Calculated properties

At the MACE-MPA-0 (machine-learned potential) level, the (110) surface of RhNi4Al5 (P4/mmm) (6.1 Å film) shows a surface energy σ of 1.56 J m⁻². At the r2SCAN meta-GGA level, lead substituting for indium in hexagonal LaZnIn (P6_3mc) (sublattice concentration 1/8) shows a DOS within ~0.4 eV of E_F of 0.394 states/eV per atom. According to HSE12s, a neutral Al-on-Y antisite in YPd2Al (P63/mmc) (32-atom cell) has a DOS within ~0.4 eV of E_F of 0.446 states/eV per atom. According to DFT (PBEsol), triclinic ordered Pt5Se0.5S3.5 (P1) has an enthalpy of formation of -0.38 eV per atom. According to DFT (PBEsol), the neutral arsenic vacancy in monoclinic NaScAs2O7 (C2) (33-atom host supercell, chemical potentials taken from the elemental phases) has a defect formation energy of 8.41 eV. At the MACE-MPA-0 (machine-learned potential) level, tin substituting for gallium in tetragonal LiZn2GaSe4 (I-42m) (sublattice concentration 1/4) shows a substitution energy E_sub of 1.21 eV. According to SOGGA11, manganese substituting for iron (site 3 of 4) in cubic Fe13Si3 (Pm-3m) (sublattice concentration 1/26) has a DOS within ~0.4 eV of E_F of 1.071 states/eV per atom, a spin polarization near the Fermi level of 33.98 %, a total spin moment per cell of 39.62 Bohr magnetons and a maximum local spin moment of 2.338 Bohr magnetons. At the r2SCAN meta-GGA level, oxygen substituting for phosphorus (9-fold site) in hexagonal CaRu6P4 (P-6m2) (sublattice concentration 1/12) shows a length of lattice vector a of 6.897 angstrom, a c lattice constant of 3.694 angstrom, an average distance from the impurity site to the 9 nearest atoms of 2.398 angstrom and a change in average atomic volume of -0.602 %. At the DFT (PBEsol) level, Zn substituting for Ni in Hf3Co7Ni2 (C2/m) (1 in 6) shows a DOS within ~0.4 eV of E_F of 1.198 states/eV per atom, a spin polarization near the Fermi level of -28.77 %, a total spin moment per cell of 15.58 Bohr magnetons and a maximum local spin moment of 0.885 Bohr magnetons. According to HSE06 hybrid DFT, selenium substituting for oxygen (site 3 of 5) in triclinic CaGe2O5 (Se doping level: 5%) has a computed max. energy gap near E_F of 3.677 eV and a computed gap between the highest occupied and lowest unoccupied levels of 3.677 eV. According to HSE06 hybrid DFT, a (010)-oriented orthorhombic In3Al2N2P3 surface (Imm2) (7.7 Å thick) has a computed E_g^dir of 1.109 eV. At the HSE06 hybrid DFT level, Hf5ZrMnZn5 (Imm2) shows a computed electronic band gap of 0.00 eV.